Simulation summary

Formula, Symmetry, Case, Method, Remark, Result
Cd₃F₂Br₄, No. 139, -, SevenNet-l3i5+D3(BJ) (machine-learned potential), -, Hill-averaged shear modulus GH 9.66 GPa; Hill Young's modulus EH 26.10 GPa; elastic tensor component C11 43.10 GPa; elastic tensor component C12 22.75 GPa; elastic tensor component C13 11.56 GPa; elastic tensor component C33 89.98 GPa
Ga4P2AsSb, Amm2, "Ge substituting for As, 1 in 4", DFT (r2SCAN), -, cell parameter a 3.997 Å; b-axis lattice constant 7.967 Å; c-axis length 11.49 Å; average of the 4 shortest interatomic distances from the doping site 2.453 Å; ΔV_atom/V_atom -0.035 %
ordered Ta₀.₅Nb₀.₅N, No. 187, "neutral point defect Nᵢ, simulation box of 32 atoms", DFT (PBE), -, maximum host-atom displacement Δr_max 0.624 Å
ullmannite (nickel antimony sulfide), -, "(001) facet, film thickness 11.7 Å", DFT (PBE), -, work function Φ 4.55 eV
Fe2Pt3Ni3, Pmm2, "Pd substituting for Pt (site 2 of 2), 8.33% Pd", DFT (PBEsol), -, average DOS within approximately ±0.4 eV of the Fermi level 0.912 states/eV per atom; spin polarization ratio near the Fermi energy -48.96 %; net magnetic moment of the simulation cell (spin only) 37.63 μB; largest local magnetic moment (spin contribution) 3.048 μB
CdPb3Sn2S6, Pm, -, PET-MAD-S 1.6 (machine-learned potential), -, bulk modulus K 43 GPa
(010)-oriented ordered MnP₀.₅As₀.₅ surface, No. 26, film thickness 17.7 Å, DFT (PBEsol), -, average DOS within approximately ±0.2 eV of the Fermi level 0.584 states/eV per atom; spin polarization ratio near the Fermi energy -19.30 %; largest local magnetic moment (spin contribution) 2.687 μB
(100)-oriented GaIn₂Sb₃ surface, No. 44, film thickness 4.5 Å, DFT (PBEsol), -, calculated bandgap 1.01 eV
EuO (europium monoxide), No. 225, "(001) facet, film thickness 9.9 Å", DFT (PBEsol), doubtful, average DOS within approximately ±0.2 eV of the Fermi level 0.765 states/eV per atom; spin polarization ratio near the Fermi energy 85.48 %
2H-SiC, P63mc, "neutral C vacancy, under +1.5% of biaxial strain in the (0001) plane, 36-atom cell, C-rich", DFT (r2SCAN), doubtful: it includes the strain energy of another functional's geometry, ΔEf 5.42 eV
SnGe₃Se₂Te₂, No. 1, "neutral point defect V(Ge) (site 3 of 3), simulation box of 32 atoms", DFT (PBEsol), -, average outward displacement of the defect's nearest neighbors 0.037 Å; maximum host-atom displacement Δr_max 0.283 Å
ScSb3Te6, -, sheet, r²SCAN+rVV10, -, conduction band minimum below the vacuum level 4.48 eV
(110)-oriented ordered Hf₀.₅Zr₀.₅O₂ surface, No. 88, film thickness 7.1 Å, DFT (PBE), -, ionization potential 5.77 eV
MnTe (manganese telluride), No. 164, "neutral point defect Teᵢ, 36-atom supercell, Mn-rich conditions", DFT (PBEsol), -, ΔEf 3.09 eV
ordered WS₁.₅Se₀.₅, No. 156, "neutral point defect W(S) (site 1 of 3), simulation box of 24 atoms", rev-vdW-DF2, -, calculated gap between the highest occupied and lowest unoccupied levels 0.000 eV
MgZn3S2Se2, P3m1, "(11-20) surface, 9.8 Å film", DFT-LDA, -, ionization potential 6.04 eV
VAsO₅ (vanadyl arsenate), No. 31, "point defect P(As), site fraction 1/4", PBE+D3(BJ), -, energy of substitution -2.81 eV
(100)-oriented AlB₂N₃ surface, No. 119, film thickness 8.1 Å, PW91, -, conduction band minimum below the vacuum level 3.96 eV
(100)-oriented In₃ScTe₄ surface, No. 121, film thickness 12.4 Å, DFT (PBE), -, ionization potential 4.94 eV
Cu₃Ni₂, -, "(001) slab, roughly 13 Å in thickness, a {110} face of the cubic parent, outermost nickel substituted with iridium", DFT (PBEsol), -, work function Φ 5.59 eV
ZrTi2C, P63/mmc, "P substituting for C, 12.5% P", DFT (PBEsol), -, cell parameter a 3.072 Å; c-axis length 15.18 Å; average of the 6 shortest interatomic distances from the doping site 2.287 Å; ΔV_atom/V_atom 2.405 %
GaIn₅Te₃Se₃, No. 8, -, PBE+D3(BJ), -, V/N 31.5 Å³ per atom
Hf₅CN₄, No. 166, "neutral point defect Oᵢ, 30-atom supercell, referenced to the pure elements", SevenNet-0 (machine-learned potential), -, ΔEf -1.47 eV
AlGa₂P₂As, No. 119, "point defect Sn(Ga), site fraction 1/10", revPBE+D3(BJ), -, calculated widest band gap in the vicinity of the Fermi level 1.430 eV; calculated gap between the highest occupied and lowest unoccupied levels 0.000 eV
IrTe₂ (iridium ditelluride), No. 12, -, DFT (PBE), doubtful: it includes the strain energy of another functional's geometry, E_f -0.09 eV per atom
Al₂YLaO₆, No. 155, "point defect Pb(Al), site fraction 1/8", DFT (r2SCAN), -, cell parameter a 5.412 Å; c-axis length 13.22 Å; average of the 6 shortest interatomic distances from the doping site 2.221 Å; ΔV_atom/V_atom 6.013 %
Zn₃SeTe₂, No. 156, -, Stillinger-Weber (force field), -, elastic tensor component C44 25.24 GPa; Poisson's ratio νH in the Hill approximation 0.321; vL (polycrystal) 4.398 km s⁻¹; polycrystalline transverse sound velocity 2.259 km s⁻¹; elastic Debye temperature θD 252.8 K
In₈Te₂Se₃S₃, No. 156, "point defect Pb(In) (site 6 of 8), doped with 4.17% lead", PBE+D3(BJ), doubtful, net magnetic moment of the simulation cell (spin only) 0.333 μB; largest local magnetic moment (spin contribution) 0.034 μB
YScIn2N4, R3m, "Zr substituting for Y, 1 in 4", DFT (PBEsol), -, calculated widest band gap in the vicinity of the Fermi level 0.854 eV; calculated gap between the highest occupied and lowest unoccupied levels 0.000 eV
beta-Si3N4, P63/m, "neutral Si vacancy, 28-atom cell, N-rich", PBE+D2, doubtful: it includes the strain energy of another functional's geometry, ΔEf 8.85 eV
Sn₂GeSiO₈, No. 12, -, DFT-LDA, -, cell parameter a 8.981 Å; b-axis lattice constant 5.963 Å; c-axis length 4.512 Å; D_calc 6.407 g cm⁻³; average nearest-neighbor distance 1.850 Å; conventional-cell β 91.05 degrees
(001)-oriented VZr₃O₈ surface, No. 71, film thickness 10.2 Å, DFT (PBE), -, average nearest-neighbor distance 1.980 Å; vertical distance between the film's topmost and bottommost nuclei 9.400 Å; min. internuclear distance 1.704 Å